| compound | space group | system | functional | remark | result |
|---|---|---|---|---|---|
| C adatom overlayer on Si/Ti-terminated Ti$_5$Si$_3$(0001) | - | 1.44 nm² cell | rev-vdW-DF2 | the surface itself rearranges; a forced packing, past saturation | electron work function at a surface coverage of 16.0 nm⁻² 5.13 eV; mean atoms-in-molecules (Bader) net charge per adsorbate at 16.0 per square nanometre -2.04 e |
| clean GaAs(110) slab | - | C atom (in C2H5Zn; bonded to 3 H and C) of reacted ZnEt2 (split into C2H5Zn (on As) and C2H5 (on Ga)), coverage 0.74 per nm² | r2SCAN on r2SCAN+rVV10 geometries | other products may be lower | ground-state q$_{Bader}$(C) 0.10 e; atoms-in-molecules (AIM) charge on C with the core vacancy present and its charge counted -1.07 e; increase in the adsorbate's Bader electron population with the core hole (an overestimate of the charge transfer) 0.19 |
| In-Ga-Zn oxide (amorphous, 1:2:1 metal atomic ratio) | - | hydroxyl's O at interstitial H (charge +1) | LAK ΔSCF on r2SCAN geometries | a learned potential made the glass; without the cell's charged background, about 0.2 eV higher per unit of positive charge; some sites include a lasting rearrangement of the glass | mean O 1s core-level binding-energy shift over 15 sites (relative to the O mean in the defect-free film) 1.48 eV; O 1s core-level binding energy shift relative to the O average in the defect-free film (minimum over 15 sites) 0.92 eV; O 1s core-level shift (CLS) from the mean O 1s BE of the defect-free film, maximum across 15 sites 2.46 eV |
| gas-phase Cl-loss channel [SO$_2$Cl]⁺ → [SO$_2$]⁺ + Cl | - | - | ωB97M-V//ωB97X-D3(BJ) | not checked against measurements | dissociation energy D_0 2.89 eV |
| amorphous Na2Si2O5 | - | reaction Si-O + H2O → Si-OH + H-O of one molecule with one Si-O bond, at one 1.67 Å bond picked for a low product, with the attacked Si bonded to 4 O, and the leaving O to 2 Si and 1 Na at angles of 92° and 150° to the bond | r2SCAN+rVV10 | this method missed its lab check on reaction energies; a learned potential made the glass; other bonds change too; the search is unsure in glasses with a metal | reaction energy ΔE referenced to the isolated molecule and the bare glass, negative if favorable -1.45 eV |
| Si(100)-p(2×2) (clean, buckled dimers) | - | C atom (bonded to 2 H and 2 C) of intact adsorbed EtCOOH, coverage 0.85 per nm² | r2SCAN on r2SCAN+rVV10 geometries | - | ground-state q$_{Bader}$(C) -0.02 e; atoms-in-molecules (AIM) charge on C with the core vacancy present and its charge counted -1.06 e; increase in the adsorbate's Bader electron population with the core hole (an overestimate of the charge transfer) 0.28 |
| diamond-cubic Ge | - | single vacancy paired with a substitutional Ga atom, net spin 1 μB at charge -2 and 0 μB at charge -3 | HSE | less sure for a partly filled level; depends on the cell's size; such energies were too low in their lab check | E$_{em}$^vert (e⁻ capture, initial q = -2) 0.17 eV; vertical photoionisation energy for electron release from charge state -3 0.27 eV; E$_{em}$ for hole capture at q = -3 (vertical, if radiative) 0.53 eV; vertical optical ionization energy, hole to the valence band, initial charge state -2 0.62 eV |
| flake-C10 adsorbed on Ru(10-15) | - | flake-C10: two fused rings of six bare carbon atoms | rev-vdW-DF2 | - | Bader net charge Q$_{ads}$ -2.23 e; work function change upon adsorption at one adsorbate per 1.69 nm² 0.14 eV; highest harmonic wavenumber of the adsorbate 1251 cm-1 |
| free-standing ZrO$_2$ slab (parent phase: polar orthorhombic Pca21, orientation: (011), cation layers: 4) | - | polar axis c, 1×2 cell, with 1 × (O²⁻ added on the positive face and O²⁻ taken off on the negative face) per 76 Å² cell, faces named by its polarization as cut | one-shot HSE06 on r2SCAN+rVV10 orbitals and geometries | not checked against measurements; the film left that phase as it relaxed, and what it became depends on the search; the k-mesh can miss a band edge | ionization potential (IP) on the positive-polarization side 7.33 eV; ionization energy (IE) at the face with negative polarization charge 6.61 eV; depth of the conduction band minimum below the vacuum level of the positive polar face 2.34 eV; EA (negative polar face) 1.62 eV; computed band gap (counting any surface states) 4.99 eV |
| amorphous In-Ga-Zn oxide (In:Ga:Zn = 1:3:6) | - | O atom (of a hydroxyl; neighbours Ga at 1.85 Å (which has 5 O), Ga at 2.04 Å (5 O); H at 0.982 Å; 0.98 Å from the defect) at interstitial H (charge +1; as a hydroxyl; nearest metals Zn at 2.4 Å, Ga at 2.4 Å, Ga at 2.5 Å, Ga at 2.5 Å and Zn at 2.6 Å) | r2SCAN with half a core hole | such values missed their lab check; a learned potential made the glass; includes a lasting rearrangement of the glass | O K-edge NEXAFS onset shift referenced to the same atom without the defect 2.55 eV; shift of the intensity-weighted mean energy of the O K-edge absorption vs. the same atom with the defect absent 1.41 eV |
| an extra In atom in hydrogenated amorphous silicon carbonitride (SiCN:H) with 39% H | - | charge +3, mean over cells' lowest sites | r²SCAN | the glass is a bond-switching model | electrons lost by In according to Bader charge analysis 1.48 e; total spin magnetic moment 0 Bohr magnetons |
| bare TiSi$_2$ (001) substrate (C54 phase) | - | surface Ti atom (bonded to 8 Si, and to N of the adsorbate; 0.1 Å below the adsorbate-free surface's top heavy atom) beside adsorbed atomic N, coverage 0.64 per nm² | r2SCAN on r2SCAN+rVV10 geometries | the thin slab distorts; the surface is metastable, as it has a lower form | ground-state q$_{Bader}$(Ti) 1.26 e; atoms-in-molecules (AIM) charge on Ti with the core vacancy present and its charge counted 0.86 e |
| gaseous NbBr2 | - | name: niobium dibromide | ωB97X-D3(BJ) | - | vibrational zero-point energy 0.036 eV |
| a-SrTiO$_3$ | - | reaction Ti-O + H2O → Ti-OH + H-O of one molecule with one Ti-O bond, at one 1.8 Å bond picked for a low transition state, with the attacked Ti bonded to 5 O, and the leaving O to 1 Ti and 3 Sr at angles of 100°, 100° and 106° to the bond | PBE0-D3(BJ) on r2SCAN+rVV10 geometries | a learned potential made the glass; the attacked bond doesn't fully break | computed Γ–Γ gap of the periodic cell in the product configuration 5.55 eV |
| reaction TaH$_5$(g) + e⁻ → TaH$_4$⁺(g) + H⁻(g) + e⁻ | - | - | CCSD(T)//ωB97X-D3(BJ) | not checked against measurements | thermochemical onset at 0 K 9.81 eV |
| vacuum-separated Hf$_{0.5}$Zr$_{0.5}$O$_2$ (210) slab containing 8 cation planes and constructed from the antipolar orthorhombic structure (space group Pbca) | - | indexed on a 10.0 × 5.2 × 5.1 Å cell, Hf and Zr in alternate planes, bare | r2SCAN+rVV10 | not checked against measurements; the k-mesh can miss a band edge | ionisation potential referenced to the higher of the two faces' vacuum levels 5.89 eV; ionisation potential referenced to the lower of the two faces' vacuum levels 5.79 eV; electron affinity of the surface with the higher vacuum level 1.92 eV; electron affinity E$_{ea}$ of the termination with the lower vacuum energy 1.81 eV; computed band gap (counting any surface states) 3.97 eV |
| gas-phase reaction Pt(CO)3(PH3) → Pt(CO)2(PH3) + CO | - | - | a collision-limit estimate on ωB97M-V//PBE0-D3(BJ) | not checked against measurements | log10 of an upper bound on the high-pressure rate constant in s⁻¹ at 200 °C 12.9 |
| monoclinic InGaZnO$_4$ (indium gallium zinc oxide) | No. 10 | Zn vacancy paired with In-site Sn, Ga and Zn ordered in rows, charge 0, spin 1/2, on the In site with 6 O at a mean 2.19 Å, about C1 symmetry, nucleus: O with 1 Ga at 1.89 Å and 1 Zn at 1.99 Å, with the most spin | HSE | this charge is never the stable one | atomic p spin population ρ$_p$ (PAW sphere) 0.691 electrons |
| 3C-SiC | F-43m | Be on Si's site, charge -1, 1 unpaired electron, no free-carrier scattering, 1e20 defects/cm³ | PBEsol (partly with r2SCAN force constants) + T-matrix and Boltzmann transport | the same calculation in r2SCAN missed its lab check on dopants that give free carriers; the defect's scattering is probably a little low; leaves out scattering by the defect's spin or reorientation; from a small supercell, whose images affect the defect strongly; sensitive to a small gap between the defect's levels | mean phonon scattering rate at 2 THz due solely to defect-induced IFC changes 0.24 ns⁻¹; mean phonon scattering rate at 3 THz due solely to defect-induced IFC changes 1.4 ns⁻¹; mean phonon scattering rate at 4 THz due solely to defect-induced IFC changes 5.1 ns⁻¹; mean phonon scattering rate at 6 THz due solely to defect-induced IFC changes 83 ns⁻¹; mean phonon scattering rate at 8 THz due solely to defect-induced IFC changes 81 ns⁻¹; mean phonon scattering rate at 12 THz due solely to defect-induced IFC changes 91 ns⁻¹ |
| rearranged form of amorphous Si3N4 with NH2 and NH | - | one impact of a neutral 15 eV Ar atom, incident along the normal, aimed at a point 0.1 Å from the middle of the widest gap between the top atoms, on a line that passes 1.87 Å from H 2.1 Å below the top and 0.54 Å from N 3.1 Å below the top, slab at 0 K, depths below the host's highest atom, negative above it | r2SCAN molecular dynamics | the total energy wasn't well conserved; one trajectory, not a mean; a learned potential made the glass | net potential-energy increase ΔE$_p$ after 63.9 fs 10.36 eV; net potential-energy increase ΔE$_p$ after 91.5 fs 9.06 eV; net potential-energy increase ΔE$_p$ after 172.5 fs 5.43 eV; net potential-energy increase ΔE$_p$ after 222 fs 4.28 eV; net potential-energy increase ΔE$_p$ after 272.6 fs 3.46 eV; net potential-energy increase ΔE$_p$ after 337.5 fs 2.70 eV |
| organosilicate glass (SiCOH) with one methyl group to three Si (modelled as Si30C10O55H30) | - | reaction Si-O + H2O → Si-OH + H-O of one molecule with one Si-O bond, lowest found in a search over such bonds | rev-vdW-DF2 on r2SCAN+rVV10 geometries | barely checked against measurements; the glass is a bond-switching model; probably about 0.2 eV too low, to judge by coupled cluster on molecules | transition-state energy relative to the gas-phase molecule and pristine glass 0.56 eV |
| α-quartz SiO$_2$ | No. 154 | H interstitial defect paired with Si-site P, charge +1, spin 1/2, about C1 symmetry, nucleus: H with 1 O at 0.96 Å, part of the defect, 3.22 Å from the atom with the most spin | PBEsol on HSE06 geometries | this charge is never the stable one | ¹H Fermi contact coupling -0.04 MHz; ¹H anisotropic hyperfine constant b (A∥ = a + 2b) 1.30 MHz; Voronoi atomic spin population ρ 0.001 electrons |
| free pair of neutral nickel and gold atoms | - | lowest electronic state found, spin-unrestricted | scalar-relativistic r2SCAN | - | net number of unpaired electrons at 0.8 Å 1; net number of unpaired electrons at 0.9 Å 1; net number of unpaired electrons at 1 Å 1; net number of unpaired electrons at 1.1 Å 1; net number of unpaired electrons at 1.2 Å 1; net number of unpaired electrons at 1.3 Å 1 |
| amorphous In-Ga-Zn oxide (In:Ga:Zn = 1:4:1) | - | In atom (bonded to 6 O; 3.38 Å from the defect) at interstitial H (charge -1; as H on metal; nearest metals Ga at 1.6 Å, Ga at 2.2 Å, Ga at 3.2 Å, Ga at 3.3 Å and In at 3.4 Å) | r²SCAN | not checked against measurements; a learned potential made the glass; usually not the lowest form at this charge; includes a lasting rearrangement of the glass; without the cell's charged background, about 0.2 eV higher per unit of positive charge; with the core hole its sign may differ | In 1s binding energy shift in the initial-state approximation, relative to the In mean in the pristine film -0.12 eV; change in the atom's initial-state In 1s binding energy on introducing the defect -0.07 eV |